{"compound": "KAlTe2", "space_group": "I4/mcm", "method": "r²SCAN+rVV10", "average second-order on-site IFC of K atoms [N/m]": 27, "average second-order on-site IFC of Al atoms [N/m]": 129, "average second-order on-site IFC of Te atoms [N/m]": 94}
{"compound": "TbFe(CN)6·4H2O", "space_group": "Cmcm", "method": "r²SCAN+rVV10", "average second-order on-site IFC of Tb atoms [N/m]": 249, "average second-order on-site IFC of Fe atoms [N/m]": 530, "average second-order on-site IFC of C atoms [N/m]": 722, "average second-order on-site IFC of O atoms [N/m]": 579, "average second-order on-site IFC of N atoms [N/m]": 654, "average second-order on-site IFC of H atoms [N/m]": 273}
{"compound": "Hg3AsSe4I", "space_group": "P6_3mc, hexagonal", "method": "r²SCAN+rVV10", "average second-order on-site IFC of Hg atoms [N/m]": 70, "average second-order on-site IFC of As atoms [N/m]": 158, "average second-order on-site IFC of Se atoms [N/m]": 116, "average second-order on-site IFC of I atoms [N/m]": 37}
{"compound": "ZnInON", "space_group": "Pmc2_1, orthorhombic", "method": "r2SCAN", "average second-order on-site IFC of Zn atoms [N/m]": 155, "average second-order on-site IFC of In atoms [N/m]": 246, "average second-order on-site IFC of O atoms [N/m]": 171, "average second-order on-site IFC of N atoms [N/m]": 234}
{"compound": "Bi3SbS6", "space_group": "P21/m", "method": "r²SCAN+rVV10", "average second-order on-site IFC of Bi atoms [N/m]": 101, "average second-order on-site IFC of Sb atoms [N/m]": 95, "average second-order on-site IFC of S atoms [N/m]": 84}
{"compound": "mercury(II) hydroxide fluoride (Hg(OH)F)", "space_group": "P2_12_12_1, orthorhombic", "method": "r2SCAN", "average second-order on-site IFC of Hg atoms [N/m]": 179, "average second-order on-site IFC of O atoms [N/m]": 335, "average second-order on-site IFC of H atoms [N/m]": 199, "average second-order on-site IFC of F atoms [N/m]": 57}
{"compound": "BaScS2F", "space_group": "P4/mmm", "method": "r2SCAN", "average second-order on-site IFC of Ba atoms [N/m]": 59, "average second-order on-site IFC of Sc atoms [N/m]": 169, "average second-order on-site IFC of S atoms [N/m]": 99, "average second-order on-site IFC of F atoms [N/m]": 84}
{"compound": "3R-silver ferrite", "method": "r²SCAN+U", "average second-order on-site IFC of Ag atoms [N/m]": 135, "average second-order on-site IFC of Fe atoms [N/m]": 226, "average second-order on-site IFC of O atoms [N/m]": 190}